Q: What does r²SCAN+rVV10 give for rhombohedral TlTmTe2 (thallium thulium telluride) (#166)?
A: The vibrational free energy F_vib at T = 50 K is 13 meV/atom, the vibrational free energy F_vib at T = 100 K is 3 meV/atom, the vibrational free energy F_vib at T = 200 K is -32 meV/atom, the vibrational free energy F_vib at T = 298 K is -80 meV/atom, the vibrational free energy F_vib at T = 600 K is -270 meV/atom and the vibrational free energy F_vib at T = 1000 K is -582 meV/atom.

Task: estimate the r²SCAN+rVV10 result for cubic CsRb2Bi intermetallic (#225).
Answer: vibrational free energy F_vib at T = 50 K 6 meV/atom, vibrational free energy F_vib at T = 100 K -8 meV/atom, vibrational free energy F_vib at T = 200 K -54 meV/atom, vibrational free energy F_vib at T = 298 K -111 meV/atom, vibrational free energy F_vib at T = 600 K -332 meV/atom and vibrational free energy F_vib at T = 1000 K -686 meV/atom

Q: What does r2SCAN give for type-II clathrate silicon?
A: The vibrational free energy F_vib at T = 50 K is 61 meV/atom, the vibrational free energy F_vib at T = 100 K is 60 meV/atom, the vibrational free energy F_vib at T = 200 K is 51 meV/atom, the vibrational free energy F_vib at T = 298 K is 36 meV/atom, the vibrational free energy F_vib at T = 600 K is -51 meV/atom and the vibrational free energy F_vib at T = 1000 K is -221 meV/atom.

Q: What does r2SCAN give for cubic Y2Ru2O7 (yttrium ruthenate) (#227)?
A: The vibrational free energy F_vib at T = 50 K is 66 meV/atom, the vibrational free energy F_vib at T = 100 K is 65 meV/atom, the vibrational free energy F_vib at T = 200 K is 56 meV/atom, the vibrational free energy F_vib at T = 298 K is 41 meV/atom, the vibrational free energy F_vib at T = 600 K is -43 meV/atom and the vibrational free energy F_vib at T = 1000 K is -210 meV/atom.

Q: What does r²SCAN+rVV10 give for monoclinic LiBC2O4F2·2H2O (#14)?
A: The vibrational free energy F_vib at T = 50 K is 158 meV/atom, the vibrational free energy F_vib at T = 100 K is 157 meV/atom, the vibrational free energy F_vib at T = 200 K is 149 meV/atom, the vibrational free energy F_vib at T = 298 K is 136 meV/atom, the vibrational free energy F_vib at T = 600 K is 71 meV/atom and the vibrational free energy F_vib at T = 1000 K is -60 meV/atom.

Q: What does r2SCAN give for monoclinic Mg2Si2AsP3 (#5)?
A: The vibrational free energy F_vib at T = 50 K is 52 meV/atom, the vibrational free energy F_vib at T = 100 K is 50 meV/atom, the vibrational free energy F_vib at T = 200 K is 38 meV/atom, the vibrational free energy F_vib at T = 298 K is 18 meV/atom, the vibrational free energy F_vib at T = 600 K is -82 meV/atom and the vibrational free energy F_vib at T = 1000 K is -272 meV/atom.

Task: estimate the r²SCAN+rVV10 result for orthorhombic HgC4N2H4Cl2 (#74).
Answer: vibrational free energy F_vib at T = 50 K 168 meV/atom, vibrational free energy F_vib at T = 100 K 165 meV/atom, vibrational free energy F_vib at T = 200 K 153 meV/atom, vibrational free energy F_vib at T = 298 K 137 meV/atom, vibrational free energy F_vib at T = 600 K 63 meV/atom and vibrational free energy F_vib at T = 1000 K -77 meV/atom

Q: What does r2SCAN give for cubic SnWO4 (tin tungstate) (#198)?
A: The vibrational free energy F_vib at T = 50 K is 61 meV/atom, the vibrational free energy F_vib at T = 100 K is 58 meV/atom, the vibrational free energy F_vib at T = 200 K is 42 meV/atom, the vibrational free energy F_vib at T = 298 K is 17 meV/atom, the vibrational free energy F_vib at T = 600 K is -94 meV/atom and the vibrational free energy F_vib at T = 1000 K is -297 meV/atom.